Computed values

Compound & System & Method & Valence band maximum below the vacuum level [eV] \\
\hline
WS2 & neutral W vacancy in a sheet, 36-atom cell & PBE & 5.6 \\